First-principles data

Q: What does r2SCAN+rVV10 with HSE06 band edges give for the Ge_P defect in orthorhombic silicon diphosphide [Pbam, no. 55] (site multiplicity 4, Wyckoff letter h, frac. coords 0.11 0.61 0.5) (remark: further charges may be stable)?
A: The (0/-) charge transition level above the VBM is 0.90 eV and the (0/-) charge transition level below the CBM is 0.97 eV.

Q: What does r2SCAN with HSE06 band edges give for the Hᵢ defect in monoclinic BaTi₂F₁₀ [C2/c, no. 15]?
A: The N_unpaired (q = +1) is 0.00 and the N_unpaired (q = 0) is 1.

Q: What does r2SCAN with HSE06 band edges give for the B_Si defect in orthorhombic RbAlSiO₄ [Pna2₁, no. 33] (growth conditions giving the lowest defect formation energy) (remark: further charges may be stable)?
A: The E_f(q = 0, EF = E_VBM) is 1.33 eV and the E_f(q = -1, EF = E_VBM) is 4.13 eV.

Q: What does RPA+ on r2SCAN's orbitals give for migration of the Si_Ga–V_Ga pair in wurtzite gallium nitride (q = -2) (remark: this method missed its lab check)?
A: The Em in the (0 0 1) plane is 3.42 eV.

Task: estimate the DD-RSH-CAM result for Tb substituting for Ag in AgCu2PSe4 [I-42m] (remark: further charges may be stable; 4f levels left out).
Answer: (2+/+) charge transition level above the VBM 0.83 eV, (2+/+) charge transition level below the CBM 0.73 eV, (+/0) charge transition level above the VBM 0.91 eV and (+/0) charge transition level below the CBM 0.66 eV

Q: What does r2SCAN+rVV10 give for the (13-3) surface of monoclinic lithium tetrabromogallate (LiGaBr₄) [P2₁/c, no. 14] (top layer 0.5 Br (out of LiGaBr₄), then a half-occupied layer of LiGaBr₄, LiGaBr₃.₅ (out of LiGaBr₄) and LiGaBr₄)?
A: The calculated surface gap is 3.98 eV.

Task: estimate the r2SCAN with HSE06 band edges result for the Li_Ca defect in gamma-tricalcium phosphate (6c position, (x, y, z) = (0, 0, 0.2)) (remark: further charges may be stable).
Answer: (0/-) charge transition level above the VBM 1.31 eV and (0/-) charge transition level below the CBM 6.17 eV

Q: What does r2SCAN with HSE06 band edges give for the V_H defect in triclinic In(SeO₃)(OH) [P-1, no. 2] (Wyck. 2i, x/a = 0.16, y/b = 0.24, z/c = 0.39)?
A: The emission FWHM at 300 K for electron capture in charge state 0 is 0.70 eV.

Q: What does r2SCAN give for the (100) surface of GdRh2 [Fd-3m] (ending in half a plane of Rh over Gd)?
A: The electron work function is 3.66 eV.

Q: What does HSE06 give for the Co_Sn defect in tetragonal CuAlSnSe₄ [I-4, no. 82]?
A: The (-/2-) charge transition level above the VBM is 0.71 eV and the (-/2-) charge transition level below the CBM is 0.88 eV.

Task: estimate the r2SCAN result for the (111) surface of tetragonal silver orthosilicate (Ag₄SiO₄) [P4₂/n, no. 86] (top layer O, then Ag).
Answer: azimuthally averaged tensile surface stress 0.8 N/m

Task: estimate the r2SCAN+U+rVV10 result for the (20-1) surface of monoclinic CoC₂O₄·2H₂O (top layer 2 H, then O and, on the other side, top layer CoC₂O₄, then 2 H).
Answer: surface energy γ̄ (mean of top and bottom surfaces) 0.37 J/m^2 and average of the principal surface stresses (mean of both faces, tension positive) 0.6 N/m

Q: What does r2SCAN give for the (101) surface of orthorhombic IrGe [Pnma, no. 62] (top layer Ge, then Ir₂Ge)?
A: The E_surf is 1.76 J/m^2.

Task: estimate the r2SCAN with HSE06 band edges result for the Ta_Te defect in monoclinic Ta₂O₃(TeO₃)₂ [P2₁/c, no. 14] (site multiplicity 4, Wyckoff letter e, coordinates 0.46 0.06 0.83).
Answer: N_unpaired (q = +1) 0.00, N_unpaired (q = 0) 1, N_unpaired (q = -1) 0.00, N_unpaired (q = -2) 1 and N_unpaired (q = -3) 0.00

Task: estimate the r2SCAN result for a self-trapped electron in rhombohedral In₃GaO₆ [R-3, no. 148] (remark: no self-trapped carrier was found).
Answer: EST 0.00 eV

Task: estimate the HSE06 result for the Al_Zr–Hf_Zr pair in m-zirconia (remark: the host may rearrange around Al_Zr–Hf_Zr(+1)).
Answer: (+/0) charge transition level above the VBM 0.54 eV and (+/0) charge transition level below the CBM 4.67 eV

Task: estimate the r2SCAN result for the (11-20) surface of AgBS2 [R3c] (ending in Ag over AgS).
Answer: displacement of surface silver atoms away from the middle of the slab -0.75 angstrom

Q: What does HSE06 give for interstitial Ta in Si2(CN2)N2 [Aea2]?
A: The (4+/3+) charge transition level above the VBM is 0.05 eV, the (4+/3+) charge transition level below the CBM is 5.74 eV, the (3+/2+) charge transition level above the VBM is 0.52 eV, the (3+/2+) charge transition level below the CBM is 5.27 eV, the (2+/+) charge transition level above the VBM is 1.45 eV and the (2+/+) charge transition level below the CBM is 4.34 eV.

Q: What does r2SCAN give for a random alloy of Cr₀.₃₈₁Mo₀.₆₁₉Si₂ [P6₂22, no. 180]?
A: The formation energy per atom is -0.35 eV per atom.

Q: What does r2SCAN give for the (102) surface of tetragonal barium copper sulfur fluoride (BaCuSF) [P4/nmm, no. 129] (top layer CuF, then Ba)?
A: The displacement of surface copper atoms away from the middle of the slab is -0.53 angstrom and the displacement of surface fluorine atoms away from the middle of the slab is 0.14 angstrom.

Q: What does r2SCAN+rVV10 give for the (11-20) surface of rhombohedral Cd₄ZnTe₅ [R3m, no. 160] (top layer Cd₄ZnTe₅, then Cd₄ZnTe₅)?
A: The E_surf is 0.35 J/m^2.

Q: What does PBE0 give for the F_O–Zr_Al pair in alpha-alumina?
A: The (2+/+) charge transition level above the VBM is 5.83 eV, the (+/0) charge transition level above the VBM is 6.88 eV, the (0/-) charge transition level above the VBM is 7.04 eV and the (-/2-) charge transition level above the VBM is 7.46 eV.

Task: estimate the r2SCAN+rVV10 result for the (010) surface of monoclinic HgCdTe₂ [Cm, no. 8] (top layer HgCdTe₂, then HgCdTe₂).
Answer: displacement of surface mercury atoms away from the middle of the slab -0.60 angstrom, displacement of surface tellurium atoms away from the middle of the slab 0.20 angstrom and displacement of surface cadmium atoms away from the middle of the slab -0.61 angstrom

Task: estimate the HSE06 result for the (0001) surface of rhombohedral strontium orthoborate (Sr₃(BO₃)₂) [R-3c, no. 167] (top layer BO₃, then 3 Sr, from the bulk band edges).
Answer: ionization potential 5.87 eV